ordered InGaS2.5Se0.5 (C2, monoclinic) | PET-OMat-S (machine-learned potential) | lowest Γ-point phonon frequency excluding acoustic modes (imaginary reported as negative) 49.22 1/cm
Y2MgS3 (P-3m1, trigonal) | PET-OMAD-S (machine-learned potential) | lowest Γ-point phonon frequency excluding acoustic modes (imaginary reported as negative) 126.0 1/cm